{"formula": "(2×1)-reconstructed Si(100) surface with one Si–NH2 and one Si–H per dimer, all Si–NH2 on the same side of the row", "case": "Mo atom (in Cl2MoO; bonded to O and 2 Cl, and to 2 N of the surface) of reacted MoO2Cl2 (split into Cl2MoO (on N) and O (on Si)), coverage = 0.85/nm2", "xc": "r2SCAN ΔSCF on r2SCAN+rVV10 geometries", "remark": "not checked against measurements; other products may be lower; less sure, as electrons probably drifted into a level that the hole pulls down; less sure for a transition metal in a compound", "Mo 3d5/2 binding energy minus that of Mo coordinated by 2 O and 2 Cl in gas-phase MoO2Cl2 [eV]": -5.87, "relaxation part of the Mo 3d5/2 XPS chemical shift relative to molybdenum bonded to 2 oxygen and 2 chlorine atoms in gas-phase MoO2Cl2 [eV]": -2.17}
{"formula": "amorphous InGaZnO4 (cooled at 3 K/ps)", "case": "H atom (of a hydroxyl; nearest O at 0.990 and 1.76 Å; its O has In at 2.17 Å (which has 6 O), In at 2.18 Å (6 O), In at 2.37 Å (4 O)) at interstitial H (charge -1; as a hydroxyl; nearest metals Zn at 2.2 Å, In at 2.6 Å, Ga at 2.6 Å, In at 2.7 Å and In at 2.8 Å)", "xc": "HSE06 on r2SCAN geometries", "remark": "such values missed their lab check, which had only other elements; a learned potential made the glass; metals trap two of the electrons, and in HSE06 such forms are almost never as stable as charge +1; includes a lasting rearrangement of the glass", "²H quadrupole coupling constant C_Q [MHz]": 0.217, "quadrupolar asymmetry parameter ηQ": 0.10}
{"formula": "4H-SiC", "sg": "P6_3mc", "case": "B_C–O_i complex, 4H polytype, charge 0, spin 1/2, on the hexagonal site of C, about Cs symmetry, nucleus: Si with 1 O at 1.85 Å, 3 C at 1.86 to 1.91 Å and 1 B at 2.09 Å, 2.09 Å from the atom with the most spin", "xc": "DD-PBE0 on HSE06 geometries", "remark": "this charge is never the stable one", "spin density integrated over the atom's Voronoi cell [electrons]": 0.140}
{"formula": "Rh(C2H4)F5 adsorbed on the Al/Rh-terminated RhAl(110) surface", "xc": "RPBE//rev-vdW-DF2", "remark": "the same calculation in rev-vdW-DF2 missed its lab check; some starts fell apart, so it may be short-lived", "formation energy w.r.t. Rh(s) + CH4(g) + HF(g) + H2(g) [eV]": 3.39}
{"formula": "BHOC(CH3)(CHC(CH3)(O)) adsorbed on the Rh(111) surface", "xc": "rev-vdW-DF2", "remark": "this method missed its lab check", "formation energy w.r.t. BH3(g) + H2O(g) + CH4(g) + H2(g) [eV]": 1.53}
{"formula": "TaN", "sg": "P-6m2", "case": "WC-type phase, compressed in the [0001] direction under uniaxial stress conditions", "xc": "RPBE", "true compressive stress at 0.8% compression [GPa]": 5.96, "true compressive stress at 2% compression [GPa]": 15.4, "true compressive stress at 4% compression [GPa]": 32.4, "true compressive stress at 6% compression [GPa]": 51.5, "true compressive stress at 8% compression [GPa]": 72.6, "true compressive stress at 10% compression [GPa]": 95.9}
{"formula": "lanthanum-doped wurtzite Al0.75Sc0.25N (16.7% of cation sites)", "case": "(0001)-oriented film at -2% biaxial strain, single Al28Sc12La8N48 special quasirandom structure", "xc": "r2SCAN+rVV10", "remark": "not checked against measurements", "lattice constant a [Å]": 3.296, "cell parameter c [Å]": 5.314}
{"formula": "the coincidence interface of Al3Sc(111) with N-terminated TiN(111)", "case": "matched at 1:4 surface cells, rotated by 0°, TiN strained by -3.4% and -3.4%", "xc": "PBEsol", "remark": "the same calculation in r2SCAN missed its lab check; an idealized interface; the partner is strained, as a thick film wouldn't be; the parted face is only metastable", "W_adh [J/m^2]": 5.29}
{"formula": "Cu2O(100) with 5.6 bridging OH/nm² (model of native copper oxide)", "case": "reaction O-[C4H12NSi]* + Hf(NMe2)4 → O-Hf(NMe2)3* + [C4H12NSi]NMe2 (Hf(NMe2)4 = tetrakis(dimethylamido)hafnium) at a full inhibitor layer of bis(dimethylamino)dimethylsilane (bound by SiMe2(NMe2)2 + H* → SiC4H12N* + C2H7N; 1.4 per nm²), at a gas pressure of 10 Pa, in a 1.43 nm² simulation cell", "xc": "transition-state theory on r2SCAN+rVV10", "remark": "not checked against measurements; a higher saddle may lie on the way; an unconfirmed saddle; other bonds change too; with estimated vibrations", "log10 of the pre-exponential factor for the reaction from the adsorbed state in s⁻¹ at 250 °C": 9.9, "decadic logarithm of the rate coefficient in s⁻¹ for reaction out of the adsorbed state at 250 °C": -6.0}
{"formula": "Cu_int inside the layer in free-standing InSe monolayer", "xc": "dielectric-dependent range-separated hybrid r2SCAN", "stable charge state at midgap Fermi level [e]": 1, "q_max (stable charge states) [e]": 1, "lowest thermodynamically stable charge state [e]": -1}
{"formula": "Ti at the (10-13)[1-210] symmetric tilt grain boundary in hcp Ru", "case": "substituting on the most open Ru site, one solute atom per 0.67 nm²", "xc": "r2SCAN", "remark": "this method missed its lab check", "impurity segregation energy with respect to the substitutional position in bulk Ru (negative = attractive) [eV]": -0.43}
{"formula": "T-phase (P4mm) PbTiO3 (001) layer between two grounded Pd (001) contacts", "case": "17 cation planes thick, ending in TiO2, fcc Pd strained to fit the film, abrupt single-domain model, planes counted from the interface that the polarization points away from", "xc": "r2SCAN+rVV10", "remark": "not checked against measurements", "average Bader charge of the cations in cation plane 1 [e]": 2.23, "average Bader charge of the cations in cation plane 2 [e]": 1.44, "average Bader charge of the cations in cation plane 3 [e]": 2.30, "average Bader charge of the cations in cation plane 4 [e]": 1.43, "average Bader charge of the cations in cation plane 5 [e]": 2.30, "average Bader charge of the cations in cation plane 6 [e]": 1.43}